{"compound": "reaction Ni(CH3CH(CH3)NCHCHNC(CH3)CH3)* → Ni* + CH3CH(CH3)NCHCHNC(CH3)CH3* on Ni/Si-terminated NiSi(010) (axes b < a < c)", "method": "optB88-vdW//rev-vdW-DF2", "remark": "the same calculation in rev-vdW-DF2 missed its lab check; only an estimate, as no saddle converged", "ETS − EIS, with the adsorbed reactant as initial state [eV]": 1.00}
{"compound": "Co/Ti(0001) (single adatom, 3% biaxial compression)", "method": "RPBE", "remark": "not checked against measurements; probably depends on the cell's size; functionals disagree on its spin; the clean slab's structure differs between functionals", "hopping barrier along the easiest diffusion direction [eV]": 0.214}
{"compound": "amorphous mixed oxide of indium, gallium and zinc in the atomic proportions 3:1:1", "system": "In atom (bonded to 6 O; to 5 O without the defect; 2.75 Å from the defect) at interstitial H (charge -1; as a hydroxyl; nearest metals Ga at 2.6 Å, Ga at 2.7 Å, In at 2.7 Å, In at 2.8 Å and In at 3.2 Å)", "method": "r2SCAN", "remark": "not checked against measurements; a learned potential made the glass; metals trap two of the electrons, and in HSE06 such forms are almost never as stable as charge +1; without the cell's charged background, about 0.2 eV higher per unit of positive charge; with the core hole its sign may differ", "initial-state In 1s core-level binding energy shift relative to the In average in the defect-free film [eV]": 0.00, "initial-state In 1s core-level binding energy shift relative to the same atom in the defect-free structure [eV]": -0.14}
{"compound": "wurtzite AlN", "space_group": "P63mc", "system": "Ag_{Al} defect, net spin 3 μB at charge +1 and 2 μB at charge 0", "method": "HSE06", "remark": "such values missed their lab check", "PL band width W(0 K) for electron capture by the +1 state [eV]": 0.45}
{"compound": "Ge-I", "system": "Sb_{Ge}-In_{Ge}, at the measured lattice, charge 0, atom: Sb with 3 Ge at 2.60 Å and 1 In at 2.74 Å, part of the defect", "method": "r2SCAN ΔSCF", "remark": "such values missed their lab check, which had only other elements; one k-point can split like atoms by about 0.3 eV", "initial-state contribution to the Sb 3d core-level shift relative to substitutional Sb on the Ge site in charge state +1 [eV]": -0.57}
{"compound": "interstitial O in amorphous InGaZnO4 (cooled at 270 K/ps)", "method": "DD-PBE0", "remark": "a learned potential made the glass; not checked against measurements; it may sooner change its charge at most sites; a lower hop is often missed", "standard deviation over sites of the lowest single-hop barrier (charge 0, the O-O bond passes to another pair of O) [eV]": 0.23}
{"compound": "wurtzite AlN with Mg and Zr substituting for 25% and 25% of all cations, respectively, and occupying entire [0001] cation columns", "system": "stress-free, Al24Mg12Zr12N48 cell, uniform polarization reversal through the layered hexagonal structure", "method": "r2SCAN", "remark": "not checked against measurements", "ΔEsw (switching barrier) [meV per formula unit]": 74.0, "energy of the polarization-reversed state with respect to the starting state, for a fixed dopant arrangement [meV per formula unit]": -1.7, "spontaneous polarisation along c, taken as half the switched charge [μC/cm2]": 93.7}
{"compound": "Mo2N", "space_group": "I41/amd", "system": "Na on Mo's site", "method": "r2SCAN", "net Bader charge of sodium [e]": 0.78, "μ(Na) [μB]": 0, "relaxation volume [Å^3]": 3.8, "d_min(Na-N) [angstrom]": 2.20}
{"compound": "dissociation of SiCl3N(CH3)2* into SiCl2N(CH3)2* and Cl* on the Si-terminated HfSi(210) surface (lattice parameters b < c < a)", "method": "optB88-vdW//rev-vdW-DF2", "remark": "not checked against measurements", "reaction energy at infinite separation of the adsorbed species [eV]": -2.01}
{"compound": "diamond cubic Si", "system": "Se_{Si}-Au_{Si}, charge +1, spin 1, about C3v symmetry, nucleus: Se with 3 Si at 2.42 to 2.43 Å and 1 Au at 2.74 Å, part of the defect, 2.74 Å from the atom with the most spin", "method": "DD-PBE0 on HSE06 geometries", "remark": "the ground state is unsure; the isotropic part lacks core polarization", "A_iso(⁷⁷Se) [MHz]": -13.2, "⁷⁷Se dipolar hyperfine constant T (A∥ = A_iso + 2T) [MHz]": -1.98}
{"compound": "clean (110) face of GeO2 in the tetragonal rutile structure", "system": "etch step *Ge + *OH + HCl(g) → *Ge-Cl + H2O(g) (HCl turning OH into H2O; once the site has reacted with 1 HCl), 1.07 nm² cell", "method": "r2SCAN+rVV10", "remark": "sensitive to the slab's thickness", "Ge-Cl distance at the transition state (a bond that the reaction forms) [Å]": 2.47, "O-H distance at the transition state (a bond that the reaction forms) [Å]": 1.33, "chlorine–hydrogen separation in the transition state for the bond that breaks [angstrom]": 1.49, "transition-state O-Ge bond length, shorter of the two bonds broken [angstrom]": 2.05, "O-Ge bond length at the saddle point, longer of two broken bonds [angstrom]": 2.06, "lower bound on the imaginary frequency of the transition state [cm-1]": 431}
{"compound": "MoCl4 on the Si-terminated tetragonal MoSi2(112) surface at an initial H coverage of 7.3 atoms/nm²", "system": "1.24 nm² cell", "method": "optB88-vdW//rev-vdW-DF2", "remark": "the same calculation in rev-vdW-DF2 missed its lab check on clean surfaces; it may split as it lands", "adsorption energy penalty vs. the clean surface (positive = weaker binding) [eV]": 0.67}
{"compound": "interstitial oxygen near the interface between amorphous HfO2 and the underlying amorphous In2O3", "system": "5.0 Å into the amorphous In2O3 from interface 2, bonded to 2 In + 1 O at charge +2, bonded to 3 In at charge -2, Fermi level at the VBM of amorphous In2O3, against O2 molecules", "method": "r2SCAN", "remark": "one site in one model; the defect moves or rebonds away from this site; its depth differs with its charge; not checked against measurements", "formation energy of the defect with charge q = +1 [eV]": 0.29}
{"compound": "monoclinic HfO2(-111) fluorinated to 18.3 F atoms/nm²", "system": "surface Hf atom (bonded to 4 F and 4 O; 2.2 Å below the adsorbate-free surface's top heavy atom) beside intact adsorbed H2O, coverage 0.76 per nm²", "method": "HSE06 ΔSCF on r2SCAN+rVV10 geometries", "remark": "its lab check passed, but had no case like this; the surface is metastable, as it has a lower form; a bond of the surface opens; less sure for a transition metal in a compound", "Hf 4f7/2 BE shift from the substrate signal [eV]": 1.15}
{"compound": "Co occupying Ni sites at a symmetric tilt boundary in CsCl-type NiAl (Σ = 5, boundary plane (210), tilt axis [001])", "system": "2.73 solute atoms per nm²", "method": "LDA", "remark": "the solute's site lies off the boundary plane; the functionals differ on the solute's moment", "magnetic moment of the Co solute [μB]": 0.00}
{"compound": "lone titanium (Ti) atom on free-standing pristine monolayer 1H-WSe2, lattice stretched 2% in both in-plane directions", "system": "at the transition state for passing through", "method": "r2SCAN+rVV10", "vertical distance from the sheet midplane [angstrom]": 1.75, "Ti Bader charge [e]": 1.38, "Hirshfeld atomic spin moment, Ti [μB]": 0.00, "net magnetic moment (spin) [μB]": 0.0, "d_min(Ti–Se) [angstrom]": 2.33, "d_min(Ti–W) [angstrom]": 2.43}
{"compound": "B1 MgO", "system": "Os_{Mg} defect, charge -1, spin 1/2, about D4h symmetry, nucleus: O with 5 Mg at 1.90 to 2.07 Å and 1 Os at 2.43 Å, 2.43 Å from the atom with the most spin, mean of 2 alike", "method": "HSE06", "¹⁷O A-tensor eigenvalue of smallest magnitude [MHz]": -130, "¹⁷O principal hyperfine coupling constant (middle by magnitude) [MHz]": -130, "principal component of A(¹⁷O) with the largest absolute value [MHz]": -179, "core spin-polarisation contribution to A_iso(¹⁷O) [MHz]": 11.7}
{"compound": "gaseous NbMe", "system": "name: methylniobium", "method": "binary-encounter-Bethe (BEB) theory on G0W0 levels//ωB97X-D3(BJ)", "remark": "not checked against measurements", "σ_max (total electron-impact ionization) [Å²]": 11.4, "E(σ_max) for electron-impact ionization [eV]": 57}
{"compound": "gaseous ReO2(OH)", "system": "name: hydroxodioxorhenium", "method": "binary-encounter-Bethe (BEB) theory on G0W0 levels//ωB97X-D3(BJ)", "remark": "not checked against measurements", "total electron-impact ionization cross section at 70 eV [Å²]": 9.66, "total electron-impact ionization cross section at 100 eV [Å²]": 9.79, "total electron-impact ionization cross section at 200 eV [Å²]": 8.32, "total electron-impact ionization cross section at 500 eV [Å²]": 5.18, "total electron-impact ionization cross section at 1000 eV [Å²]": 3.21}
{"compound": "hydroxylated α-Al2O3(0001), with 5.1 terminal OH and 5.1 bridging OH per nm²", "system": "reaction O-H* + InMe3 → O-InMe2* + CH4 (first ligand exchange), 1.37 nm² cell", "method": "r2SCAN+rVV10", "remark": "not checked against measurements", "ΔE_ads of the pre-reaction complex (negative when bound) [eV]": -0.93, "E(separated products) − E(separated reactants) [eV]": -2.50, "pre-desorption reaction energy E_rxn (vs. separated reactants) [eV]": -2.06}
{"compound": "interstitial H near the Al2O3–InAs(001) interface (In-terminated InAs)", "system": "0.1 Å into the amorphous Al2O3 from interface 2, the lower cation-terminated (001) face of InAs against Al2O3, bonded to 1 O at charge +1, bonded to 1 O at charge -1", "method": "r2SCAN", "remark": "one site in one model; one charge is only metastable; includes a wider rearrangement of the stack; the H stays a proton, with its electrons on the stack's own atoms; an unsure charge correction; the same calculation in HSE06 missed its lab check", "thermodynamic charge-state transition energy (+1/-1) from the valence band top of InAs [eV]": 0.40}
{"compound": "uncovered (111) face of iridium", "system": "band of the C-H stretch of CH3 bonded to N (the higher in wavenumber of 2 such; 4 modes per cell) at the reacting site after the step Hf(NMe2)4 → Hf(NMe2)3* + NMe2*, 1.0 nm² cell", "method": "r2SCAN+rVV10", "remark": "such values missed their lab check in r2SCAN+rVV10; the product may have lower forms", "position of the band's lowest-lying mode in the harmonic approximation [cm-1]": 2982, "position of the band's highest-lying mode in the harmonic approximation [cm-1]": 2993}
{"compound": "an O vacancy near the interface of orthorhombic Hf0.5Zr0.5O2(100) on amorphous Al2O3", "system": "0.8 Å into the orthorhombic Hf0.5Zr0.5O2 from interface 1, total charge 0, reaction: the O vacancy + H2 → 2 H on its cations", "method": "r2SCAN", "remark": "one path at one site in one model; the bonds that change differ from those named; the start was held apart, and is no minimum; a carrier stays in the bands, so the reacting atoms have another charge; not checked against measurements", "forward activation energy [eV]": 0.46, "reaction energy [eV]": -0.11}
{"compound": "bare tetragonal SrTiO3(001), SrO-ended", "system": "ordered monolayer of the alcohol C8H18O (R-OH → RO* + H*, R = octyl, H* on a surface anion), 3.3 molecules per nm², 1 per cell", "method": "rev-vdW-DF2", "remark": "not checked against measurements", "monolayer formation energy per molecule from the uncoated substrate and the vapor (negative values favorable) [eV]": -1.85, "ΔE_rxn per unit area (vs uncoated surface + gas, negative if exothermic) [eV/nm²]": -6.1}
{"compound": "amorphous mixed oxide of indium, gallium and zinc in the atomic proportions 1:2:1", "system": "Ga atom (with a share of the trapped electrons; neighbours O at 1.93, 1.94, 1.97 and 2.06 Å; nearest metal In at 2.72 Å; 1.79 Å from the defect) at an O vacancy with one H 3.3 Å away (charge -1; as H on metal; the missing O was bonded to 2 Ga and 1 Zn; the metals nearest to the vacant site are In at 1.5 Å, Ga at 1.8 Å, Zn at 2.1 Å, In at 3.2 Å and Ga at 3.3 Å)", "method": "r2SCAN", "remark": "not checked against measurements; a learned potential made the glass; metals trap two of the electrons, and in HSE06 such forms are almost never as stable as charge +1; without the cell's charged background, about 0.2 eV higher per unit of positive charge; with the core hole its sign may differ", "initial-state Ga 1s core-level binding energy shift relative to the Ga average in the defect-free film [eV]": -0.04, "initial-state Ga 1s core-level binding energy shift relative to the same atom in the defect-free structure [eV]": 0.11}
{"compound": "sphalerite (ZnS)", "system": "Na_{Zn}-Al_{Zn}, charge 0, Cs symmetry", "method": "r2SCAN", "remark": "the defect has a further local mode, which wasn't calculated", "mean bond length d_Al–S from the defect Al to its 4 nearest S atoms (64-atom host supercell, 1×1×1 k-mesh) [angstrom]": 2.266, "net spin magnetic moment [μB]": 0}
{"compound": "single chlorine atom on the (100) face of tungsten", "method": "transition-state theory on PBEsol with r2SCAN+rVV10's prefactor", "remark": "the same calculation in r2SCAN+rVV10 missed its lab check on barriers", "surface-diffusion hop rate per path, second-lowest-barrier direction, 25 °C [s⁻¹]": 630000, "surface-diffusion hop rate per path, second-lowest-barrier direction, 100 °C [s⁻¹]": 1.6e+07, "surface-diffusion hop rate per path, second-lowest-barrier direction, 250 °C [s⁻¹]": 6.8e+08, "surface-diffusion hop rate per path, second-lowest-barrier direction, 400 °C [s⁻¹]": 5.3e+09}
{"compound": "polar orthorhombic (Pca21) Hf0.5Zr0.5O2 with uncompensated vacancies on 1.56% of the O sites", "system": "(111) film at -2% biaxial strain, one quasi-random Hf16Zr16O63 cell, uniform polarization reversal with oxygen crossing the cation planes, through Pbcm", "method": "r2SCAN+rVV10", "remark": "this method missed its lab check; real films switch at far lower fields", "homogeneous-switching coercive field from the path's steepest slope, forward [MV/cm]": 14.0, "intrinsic Ec from the steepest slope of the path (backward) [MV/cm]": 13.8}
{"compound": "the aqueous cleavage of the Si-B bond of SiH2(OH)-BH3⁻ (a cluster model of boron-doped silicon) by HF with H3O⁺", "system": "3 further explicit waters, etchant at 1 mol/L, its parts already together, direct path with no adduct", "method": "LC-ωPBE-D3(BJ)/SMD//B3LYP-D4", "remark": "this method missed its lab check; the change with temperature is unreliable", "log10 of the Eyring rate constant per bond (s⁻¹) at 80 °C and 1 M preassociated etchant": 1.9}
{"compound": "wurtzite ZnO", "space_group": "P63mc", "system": "Re_{Zn} defect, charge +2, spin 3/2, about Cs symmetry, nucleus: Zn with 4 O at 1.94 to 1.99 Å, 3.55 Å from the atom with the most spin, mean of 2 alike", "method": "DD-PBE0 on HSE06 geometries", "remark": "the isotropic part lacks core polarization", "⁶⁷Zn Fermi contact parameter a [MHz]": 7.98, "axial hyperfine parameter b(⁶⁷Zn) (where A∥ = a + 2b) [MHz]": 0.52}
{"compound": "Br-doped 2H-WSe2 (P63/mmc, 6.25% of Se sites substituted, 2.0×10²¹ cm⁻³)", "system": "bulk layered crystal, periodic array of neutral dopants, at the undoped r2SCAN+rVV10 lattice, no spin-orbit coupling", "method": "LAK on r2SCAN+rVV10 geometries", "remark": "not checked against measurements; the band is ill-defined at some k-points", "unfolded-band spectral weight at kF [%]": 66, "fraction of the band's weight on bromine at the Fermi surface [%]": 3.2, "contribution of the replaced host atom to the band at the Fermi surface before doping [%]": 2.3}
{"compound": "amorphous In-Ga-O with In:Ga = 2:1", "system": "In atom (bonded to 6 O at 2.12 to 2.48 Å), defect-free, quenched sample 5", "method": "LAK on r2SCAN geometries", "remark": "such values missed their lab check, which had only other elements; a learned potential made the glass", "¹¹⁵In quadrupolar coupling constant C_Q [MHz]": 255}